- cubic boron monophosphide, Li_B: r2SCAN (remark: this charge state isn't settled) net atomic charge of Li from Bader analysis, defect charge state 0 0.79 e
- monoclinic Al₃N₄Y in Cm, Li_Y, ordered phase of the alloy: r2SCAN net atomic charge of Li from Bader analysis, defect charge state +2 0.86 e, net atomic charge of Li from Bader analysis, defect charge state +1 0.86 e, net atomic charge of Li from Bader analysis, defect charge state 0 0.85 e, net atomic charge of Li from Bader analysis, defect charge state -1 0.87 e, net atomic charge of Li from Bader analysis, defect charge state -2 0.87 e
- B4C in Cm, interstitial Li: r2SCAN net atomic charge of Li from Bader analysis, defect charge state +1 0.83 e